Simulation summary

[MACE-MPA-0 (machine-learned potential)] NiFe5Re (R3m, No. 160): volume = 12.3 Å³/atom
[PET-OMat-S (machine-learned potential)] CuCo7Nb3Ti (R3m, No. 160): volume = 12.7 Å³/atom
[LDA] Sn3ZnO4 (Amm2): volume = 16.7 Å³/atom
[PET-OMat-S (machine-learned potential)] RbMg3CdP3 (Pmm2): volume = 24.9 Å³/atom